{"formula": "RuTa4N3", "sg": "P-6m2", "case": "(10-10) surface", "xc": "r2SCAN", "γ_surf [J/m^2]": 2.63}
{"formula": "Nb2Co3Rh3", "sg": "Im-3m", "case": "(111)-oriented surface", "xc": "r2SCAN", "γ_surf [J/m^2]": 2.34}
{"formula": "In3(PO4)2", "sg": "I-43d", "case": "(310)-oriented surface", "xc": "r2SCAN", "remark": "may be polar", "γ_surf [J/m^2]": 0.87}
{"formula": "CsErS2", "sg": "R-3m", "case": "(0001)-oriented surface", "xc": "r2SCAN", "γ_surf [J/m^2]": 0.43}
{"formula": "Cs9Pd5C5", "sg": "R-3", "case": "(11-20) surface", "xc": "r2SCAN", "γ_surf [J/m^2]": 0.24}
{"formula": "Sr2BiTaO6", "sg": "P21/c", "case": "(010)-oriented surface", "xc": "r2SCAN", "γ_surf [J/m^2]": 0.75}
{"formula": "Zr2Co2Ga3Al7", "sg": "Cmm2", "case": "(112) surface, no spin", "xc": "r2SCAN", "γ_surf [J/m^2]": 1.56}
{"formula": "ThFeGe2", "sg": "P21/m", "case": "(001)-oriented surface", "xc": "r2SCAN", "γ_surf [J/m^2]": 1.10}
{"formula": "MgCd2TeSe2", "sg": "Cmc21", "case": "(110)-oriented surface", "xc": "r2SCAN+rVV10", "γ_surf [J/m^2]": 0.43}
{"formula": "La4NiAg", "sg": "F-43m", "case": "(211)-oriented surface, without spin polarization", "xc": "r2SCAN", "γ_surf [J/m^2]": 0.86}
{"formula": "Hf", "sg": "Im-3m", "case": "(321) surface", "xc": "r2SCAN", "remark": "perhaps lowered by a distortion", "γ_surf [J/m^2]": 1.56}
{"formula": "NbFe2", "sg": "Fd-3m", "case": "(110)-oriented surface", "xc": "r2SCAN", "γ_surf [J/m^2]": 2.70}